Task: estimate the hybrid DFT (HSE06) result for the (010) facet of PtGeSb (P21/c) (film thickness 9.7 Å).
Answer: DOS within ~0.2 eV of EF 0.351 states/eV per atom

Task: estimate the DFT (r2SCAN) result for Cs2BaCd2Te4 (C2/m).
Answer: V/N 42.6 Å³/atom

Q: What does DFT (PBEsol) give for a Ge_{Si} center in Y2RuFeSi2 (P-4m2) (1 of 8 replaced)?
A: The DOS within ~0.4 eV of EF is 0.863 states/eV per atom.

Q: What does OFR2 give for Ba4MgAgSn4 (Cm) (remark: doubtful: it includes the strain energy of another functional's geometry)?
A: The E_mix (ref. Ba2AgSn2 and Ba2MgSn2, both C2/m) is 3.465 meV atom⁻¹.

Task: estimate the hybrid DFT (HSE06) result for Heusler MgNi2In.
Answer: theoretical band gap 0.00 eV

Q: What does DFT (r2SCAN) give for the (100) facet of D022 VPd3 (film thickness 7.6 Å) (remark: not the ground state)?
A: The total magnetic moment per atom is 0.46 μ_B/atom.

Task: estimate the DFT (PBEsol) result for the (001) facet of AgSn2Bi (Cmcm) (film thickness 12.8 Å).
Answer: surface energy γ 0.62 J m⁻²

Q: What does mBEEF give for LaNiAs2 (P4/nmm)?
A: The DOS within ~0.2 eV of EF is 0.717 states/eV per atom.

Q: What does DFT (PBEsol) give for the (001) surface of ZrFe4Si2 (P42/mnm) (5.5 Å film)?
A: The surface energy γ is 2.91 J m⁻².

Q: What does r2SCAN+rVV10 give for the (001) facet of Ru2Si (C2/m) (film thickness 10.8 Å)?
A: The electron work function is 4.68 eV.

Q: What does WC give for 9R-BaRuO3 (R-3m)?
A: The DOS within ~0.4 eV of EF is 0.587 states/eV per atom.

Q: What does r2SCAN+SOC give for the (11-20) facet of Sr2LaRh (R3m) (film thickness 4.1 Å) (remark: doubtful: the cells may differ in a second way, such as a distortion that only some of them made, so their differences needn't come from the stated change)?
A: The electron work function is 2.41 eV.